Calculated properties

amorphous SiO2 with 4.1 OH per nm², reaction Mo(CO)6 → Mo(CO)5* + CO at a full inhibitor layer of acetic acid (bound by AcOH + OH* → C2H3O2* + H2O; 3.4 per nm²), less one molecule per cell,, 1.45 nm² cell | r2SCAN+rVV10 (remark: not checked against measurements; one patch of a glass that a learned potential made; the slab has a lower form) | apparent barrier (transition state vs. separated reactants): 0.75 eV | activation barrier from the adsorbed state: 1.40 eV | ΔETS, inhibited minus uninhibited surface, each at its best site: 0.38 eV | reaction energy from the separated reactants to the adsorbed products: 0.44 eV | ΔE, separated reactants → separated products: 0.65 eV